Calculated properties

| Compound | Space group | Case | Functional | Remark | Result |
|---|---|---|---|---|---|
| O vacancy with added N near the amorphous Al₂O₃/amorphous InGa₃Zn₂O₈ interface | - | depth in a-Al₂O₃ = 1.2 Å, relative to interface 1 | HISS | one site in one model; a nearby site is lower; a lower state of another sort isn't counted; includes a wider rearrangement of the stack; a lower structure may be missing; the passivant doesn't stay bonded at the defect; an unsure charge correction; not checked against measurements | Eb(N) at EF = midgap of a-InGa₃Zn₂O₈ (vs. free N atom, Eb > 0 means bound) 2.21 eV |
| fluorinated monoclinic HfO₂(-111) surface with 18.3 F atoms per nm² | - | recoil ejection of HfF from the surface, E_kick = 22.25 eV away from the surface along its normal, on HfF as a whole incl. bridging ligands, single run, 4 Hf-O, 3 Hf-F and 1 F-Hf anchoring bonds, Hf 2.72 Å below the topmost atom, 1.31 nm² cell, 0 K, fragment tracked as kicked atoms with attached ligands, dissociated ones removed | r2SCAN molecular dynamics | may be off, as the trajectory didn't conserve energy well | drag-back force on the escaping fragment at 96.21 fs 7.36 eV/Å; drag-back force on the escaping fragment at 115.67 fs 3.30 eV/Å; drag-back force on the escaping fragment at 138.61 fs 3.47 eV/Å; drag-back force on the escaping fragment at 165.76 fs -0.50 eV/Å; drag-back force on the escaping fragment at 195.29 fs -2.62 eV/Å; drag-back force on the escaping fragment at 220.39 fs 3.23 eV/Å |
| MgO | - | nitrogen substitutional on oxygen, net magnetization 1 μB (q = +4), 0 μB (q = +3) | DFT-HSE06 | it has rearranged away from the named sites; an unsure charge correction; such energies were too low in their lab check | vertical transition energy for radiative electron capture, initial charge state +4 4.65 eV; vertical optical ionization energy, hole to the valence band, initial charge state +4 1.89 eV |
| fluorinated bixbyite Y2O3(111), with 3.1 bridging F per nm², after adsorbing 4.1 HF per nm² | - | reaction HF(g) → HF(surface, split or whole), 1.94 nm² cell | r2SCAN+rVV10 | not checked against measurements; a rebuilt layer, which a real surface needn't reach | mean reaction energy between zero coverage and this coverage -2.38 eV; mean ΔE_rxn from 3.1 nm⁻² up to this coverage -2.14 eV |
| amorphous MgAl2O4 | - | one H2 molecule, at one cell's bottleneck, in a ring of 3 Al, 1 Mg and 4 O atoms, centred 1.68 Å from the nearest atom of the undisturbed glass, closest contact H to Al 1.89 Å | r2SCAN on r2SCAN+rVV10 geometries | not checked against measurements; a learned potential made the glass | activation energy of permeability (peak of the lowest-barrier path across the glass, gas-phase reference) 2.07 eV; diffusion energy barrier ΔE_diff (top of the easiest pathway through the glass, with the lowest-energy site as zero) 1.66 eV |
| zincblende Si₀.₅Ge₀.₅ | - | silver substitutional on silicon, an ordered alloy, charge +1, spin 1, about Cs symmetry, nucleus: Si with 4 Ge at 2.38 to 2.40 Å, 6.21 Å from the atom with the most spin, mean of 2 alike | PBEsol on HSE06 geometries | - | net spin within the atom's Voronoi cell 0.036 electrons |
| non-crystalline In-Zn oxide of metal composition In:Zn = 1:3 | - | O atom (bonded to 2 In and 2 Zn; 2.71 Å from the defect) at an O vacancy with one H 3.5 Å away (charge -1; as H on metal; the missing O was bonded to 1 In and 3 Zn; the metals nearest to the vacant site are Zn at 1.5 Å, Zn at 2.0 Å, Zn at 2.1 Å, In at 2.1 Å and In at 3.5 Å) | DFT-r2SCAN | not checked against measurements; a learned potential made the glass; it may ionize in a larger cell; metals trap two of the electrons, and in HSE06 such forms are almost never as stable as charge +1; without the cell's charged background, about 0.2 eV higher per unit of positive charge; with the core hole its sign may differ | O 1s binding energy shift in the initial-state approximation, relative to the O mean in the pristine film 0.39 eV; O 1s BE shift (initial state only, same atom, defective minus pristine) 0.12 eV |
| the reaction HCOOH* → HCO* + OH* on Rh(111) precovered with 9.9 F per nm² | - | 1.01 nm² cell | harmonic transition-state theory on optB88-vdW//rev-vdW-DF2 | the same calculation in rev-vdW-DF2 missed its lab check on clean surfaces' barriers; the layer rearranges into a higher form than its reference, and a lower one may exist | log10 kf(200 °C) in s⁻¹ -7.3; log10 kf(300 °C) in s⁻¹ -3.7; log10 kf(400 °C) in s⁻¹ -1.2; log₁₀(k_−1/s⁻¹), reverse step, per site with θ = 1 for each reacting adsorbate, T = 300 °C 6.3; log10 γ (reaction probability per gas-phase collision with the surface, no blocking by the layer, 300 °C) -8.2 |
| transition state of the gas-phase oxidative addition Ir(EtCp)(CO) + SiH2Cl2 → Ir(SiH2Cl)(EtCp)Cl(CO) | - | triplet PES | ωB97X-D3(BJ) | - | r(Si–Cl) for the bond being broken 2.72 Å; Si-Cl Mayer bond order (breaking bond) 0.30; forming Ir–Si bond length 2.34 Å; Mayer bond order of the incipient Ir···Si bond 0.84; forming Ir–Cl bond length 2.71 Å; Mayer bond order of the incipient Ir···Cl bond 0.48 |
| α-quartz O₂Si | - | fluorine substitutional on oxygen neighboring an interstitial hydrogen atom, net magnetization 1 μB (q = +1), 0 μB (q = 0) | DFT-HSE06 | one charge is never the lowest (negative U); such energies were too low in their lab check | vertical transition energy for radiative electron capture, initial charge state +1 2.63 eV; vertical optical ionization energy, hole to the valence band, initial charge state +1 5.19 eV |
| the reaction CH3OH* → CH3O* + H* on Al-terminated D023-ZrAl3(110) | - | - | RPBE//rev-vdW-DF2 | - | transition-state energy relative to the adsorbed reactant 0.48 eV; ETS − E(gas-phase reactant) 0.14 eV |
| bare RuO2(110) | - | ordered monolayer of the carboxylic acid C13H26O2 (R-COOH → RCOO* + H*, R = dodecyl, H* on a surface anion), 5.1 molecules per nm², 2 per cell | optB88-vdW on rev-vdW-DF2 geometries | not checked against measurements; r2SCAN+rVV10's magnetism here may be an artefact; noisy by about 0.05 eV | work function of the unfunctionalized surface 5.75 eV |
| reaction Ni(Cp)* → Ni* + (Cp)* on Al-terminated Ni2Al3(10-11) | - | - | RPBE//rev-vdW-DF2 | this method puts whole depositions too far uphill | surface reaction energy ΔE, each adsorbate in its own cell 0.89 eV |
| wz-ZnO with a cation-site Mn concentration of 33.3% | - | fully relaxed Zn₃₂Mn₁₆O₄₈ supercell, one special quasi-random structure | DFT-HSE06 | this method missed its lab check; an electronic state is unsure | calculated VBM–CBM gap (counting any defect levels) 1.1 eV |
| monoclinic ZrO2 | P21/c | interstitial N, net spin 0 μB at charge +1 and 1 μB at charge 0, in a metastable form at charge +1 | HISS | one charge is never the lowest (negative U); this method missed its lab check | (+/0) CTL above the VBM 3.00 eV; donor ionization energy (+/0) 3.14 eV |
| gas-phase dissociation Co(MeCp)(chd) → Co(chd) + MeCp | - | chd: 1,3-cyclohexadiene | B2GP-PLYP-D3(BJ)//ωB97X-D3(BJ) | not checked against measurements; the double hybrid and the other functionals disagree; a ground state's spin is unsure; spin-contaminated | 0 K bond dissociation energy 5.94 eV |
| step SiH₂I₂* → SiH₂I* + I* on I-precovered NiSi(111) (Ni/Si termination, 5.2 I nm⁻²) | - | in-plane cell area 1.16 nm² | harmonic transition-state theory on rev-vdW-DF2 | this method missed its lab check on clean surfaces' barriers; the surface itself rearranges | log10 γ (reaction probability per gas-phase collision with the surface, no blocking by the layer, 300 °C) -14.5 |
| Nb2 cluster adsorbed on clean AlN(10-10) | - | lowest-lying isomer found, unreacted with the support | rev-vdW-DF2 | the same calculation in r2SCAN+rVV10 missed its lab check | binding energy per atom relative to isolated adatoms (positive = bound) 0.69 eV; detachment energy of one atom to an isolated adatom 1.39 eV; formation energy per metal atom (reference: bulk metal) 2.47 eV |
| molecular N₂ trapped interstitially in an amorphous In/Ga/Zn oxide, In:Ga:Zn = 1:1:2 | - | - | DFT-HSE06 | a learned potential made the glass; not checked against measurements; a lower hop is often missed; one hop doesn't show how mobile it is | spread (1σ) over sites adjacent to voids in the lowest barrier for an elementary N₂ diffusion step at charge 0 0.63 eV |
| bare Ta(110) facet | - | reaction NMe2* + H* → HNMe2 (ligand's removal by adsorbed hydrogen; following HNMe2 → NMe2* + H*), A = 1.23 nm² per surface cell | RPBE//r2SCAN+rVV10 | not checked against measurements | energy of reaction to the separated products 1.28 eV; reaction energy to the adsorbed products, before desorption 0.72 eV; desorption energy of the volatile product 0.56 eV |
| polar orthorhombic ZrO₂ (space group 29) with cation-site Al at 12.5% and compensating O vacancies on 3.12% of the O sublattice | - | polar-phase (001) in-plane lattice, ε∥ = 0%, this phase in its lowest-energy epitaxial orientation, single quasirandom Zr₂₈Al₄O₆₂ supercell | DFT-r2SCAN | not checked against measurements; the best-oriented polar phase is strongly distorted | calculated VBM–CBM gap (counting any defect levels) 4.3 eV |
| non-crystalline Ga-Zn oxide of metal composition Ga:Zn = 1:5 | - | O atom (bonded to 1 Ga and 2 Zn; 2.30 Å from the defect) at interstitial H (charge -1; as H on metal; nearest metals Zn at 1.6 Å, Zn at 1.7 Å, Zn at 3.1 Å, Zn at 3.5 Å and Ga at 3.5 Å) | HSE06 on r2SCAN geometries | such values missed their lab check; a learned potential made the glass; usually not the lowest form at this charge; includes a lasting rearrangement of the glass | C_Q(¹⁷O) 3.98 MHz |
| interfacial Cu in the Ir(111)/Al₂O₃(0001) coincidence interface (alpha polymorph of Al₂O₃, Al-terminated) | - | 1 solute per 0.77 nm², 3:1 surface unit cell match, twist angle 30°, Al₂O₃ strain -1.1% and -1.1% | DFT-r2SCAN | not checked against measurements; an idealized interface, with no sites tried inside the Al2O3; the cell's two interfaces act on each other across the thin layer | E_seg at the most favorable segregation site, relative to a substitutional site in bulk Ir (negative if bound) -0.42 eV |
| polar orthorhombic (Pca21) Hf0.5Zr0.5O2 with Ba on 6.25% of the cation sites and compensating vacancies on 3.12% of the O sites | - | (111) film at +2% biaxial strain, one quasi-random Hf15Zr15Ba2O62 cell, uniform polarization reversal with oxygen crossing the cation planes, through Pbcm | DFT (LDA) | the same calculation in r2SCAN+rVV10 missed its lab check; the polar phase is strongly distorted; real films switch at far lower fields | intrinsic Ec from the steepest slope of the path (forward) 15.0 MV/cm; intrinsic coercive field from max. dE/dP along the path, backward switching 16.4 MV/cm |